ordered Sn₀.₅Si₀.₅O₂ in Pc, monoclinic, -2% (001) biaxial strain by DFT (PBEsol) → E(ε) − E(0) 2.498 meV/atom, avg. in-plane stress (+ = tension) -1.345 GPa
Sc₅AlN₆ in C2/m, monoclinic, (001)-plane biaxial strain: +3%, cell clamped out of plane by PET-OMat-S (machine-learned potential) → E(ε) − E(0) 29.19 meV/atom, avg. in-plane stress (+ = tension) 13.25 GPa
InGaZnO₄ in R3m, rhombohedral, uniaxially strained by +1.6% along [112̄0] by DFT (PBE) → E(ε) − E(0) 1.328 meV/atom, uniaxial normal stress (compression negative) 2.272 GPa
ordered Cd₀.₅Zn₀.₅O in P3m1, trigonal, [0001] axis strained by +1.5%, remaining dimensions unchanged by DFT (PBEsol) → E(ε) − E(0) 1.734 meV/atom, uniaxial normal stress (compression negative) 2.936 GPa